Simulation summary

When S (rhombic α, Fddd) is measured, the density is 2.07 g/cm³ (293 K). Within HSE06+D3, sulphur (S) (space group Cmcm) is found to have a unit cell dimension a of 9.842 angstrom, a b-axis length of 5.452 angstrom, a c of 3.845 angstrom, a crystallographic density D_x of 2.064 g cm⁻³, a mean nearest-neighbor separation of 1.861 angstrom and a shortest S nearest-neighbour distance of 1.861 angstrom.

Within r²SCAN, CsVAs2O7 (space group C2) (+3% biaxial strain in the (010) plane) is found to have a unit cell dimension a of 7.818 angstrom, a b-axis length of 8.383 angstrom, a c of 6.492 angstrom, a crystallographic density D_x of 3.479 g cm⁻³, a mean nearest-neighbor separation of 1.851 angstrom and a shortest V nearest-neighbour distance of 2.000 angstrom.

Within mBEEF, FrAgCu2S2 (space group C2/c) (P-1-ordered) (remark: doubtful: it includes the strain energy of another functional's geometry) is found to have an enthalpy of formation of -0.62 eV atom⁻¹.

Ru7Ir3 (space group P-6m2) was studied in PBEsol, where its enthalpy of formation equals -0.04 eV atom⁻¹.